Calculated properties

ωB97M-V//PBE0-D3(BJ) gives the gas-phase reaction Mo(NtBu)2(StBu)2 + NH3 → Mo(NtBu)2(NH2)(StBu) + tBuSH (remark: not checked against measurements; the barrier from the reactants' complex may be much higher) an enthalpy of activation at 298 K (one step, relative to separated reactants) of 86.5 kJ mol⁻¹, a G<sub>TS</sub> − ΣG(separated reactants) at 298 K and 1 bar, one step of 132 kJ mol⁻¹, a G<sub>TS</sub> − ΣG(separated reactants) at 500 K and 1 bar, one step of 163 kJ mol⁻¹ and a G<sub>TS</sub> − ΣG(separated reactants) at 700 K and 1 bar, one step of 193 kJ mol⁻¹.

PW6B95-D3(BJ)//ωB97X-D3(BJ) gives the addition channel of the gas-phase VOCl<sub>3</sub> + SiH<sub>4</sub> reaction leading to V(SiH<sub>3</sub>)(OH)Cl<sub>3</sub> (remark: not checked against measurements) a 298 K activation enthalpy for the singlet channel measured from the separated-reactant asymptote of 159.3 kJ mol⁻¹.

PBE0-D3(BJ) gives the gas-phase reaction GeI4 + H2O → GeI3(OH) + HI (remark: not checked against measurements; the barrier from the reactants' complex may be much higher) an enthalpy of activation at 298 K (one step, relative to separated reactants) of 95.9 kJ mol⁻¹ and an Eyring activation entropy of one step at 298 K and 1 bar, with separated reactants as reference of -137 J/(mol K).

r2SCAN-D4//ωB97M-V gives the gas-phase reaction CH2ICHO → CH2CO + HI (remark: the same calculation in ωB97M-V missed its lab check on main-group barriers) an activation enthalpy of an individual reaction step at 298 K of 165.2 kJ mol⁻¹.

ωB97M(2)//PBE0-D3(BJ) predicts that the gas-phase reaction ReO3(OiPr) → ReO3H + Me2CO (remark: not checked against measurements) has a single-step barrier height in enthalpy at 298 K of 204.6 kJ mol⁻¹.

PBE0-D3(BJ)//ωB97X-D3(BJ) gives the gas-phase reaction HfCp2Cl2 + Si(OH)(NH2)3 → Hf(OSi(NH2)3)Cp2Cl + HCl (second reactant: a molecular model of a silanol on nitride; surface modeled: silicon nitride) (remark: not checked against measurements; the saddle lies below the separated products) a 298 K activation enthalpy for the singlet channel measured from the separated-reactant asymptote of -7.2 kJ mol⁻¹.

ωB97M-V//PBE0-D3(BJ) gives the gas-phase reaction Ta(NEtMe)5 → TaH(NEtMe)4 + MeN=CHMe (remark: not checked against measurements) a single-step barrier height in enthalpy at 298 K of 152.1 kJ mol⁻¹, a ΔG‡ (298 K, 1 bar), one step of 156 kJ mol⁻¹, a ΔG‡ (500 K, 1 bar), one step of 156 kJ mol⁻¹ and a ΔG‡ (700 K, 1 bar), one step of 157 kJ mol⁻¹.

ωB97M-V//PBE0-D3(BJ) predicts that the gas-phase reaction TaH5 + H2S → TaH4(SH) + H2 (remark: not checked against measurements; the reactants first form a complex; the barrier from the reactants' complex may be much higher) has an enthalpy of activation at 298 K (one step, relative to separated reactants) of -4.7 kJ mol⁻¹, a G<sub>TS</sub> − ΣG(separated reactants) at 298 K and 1 bar, one step of 38 kJ mol⁻¹, a G<sub>TS</sub> − ΣG(separated reactants) at 500 K and 1 bar, one step of 66 kJ mol⁻¹ and a G<sub>TS</sub> − ΣG(separated reactants) at 700 K and 1 bar, one step of 95 kJ mol⁻¹.